Computed values

## O vacancy near the a-HfO<sub>2</sub>/monolayer-WS<sub>2</sub> interface, 4.2 Å from interface 1 in a-HfO<sub>2</sub>, coordinated by 3 Hf
HISS results
remark: one site in one model; one charge is only metastable; the same calculation in HSE06 missed its lab check
ε(+1/0) − E<sub>VBM</sub> (monolayer WS<sub>2</sub>): 2.45 eV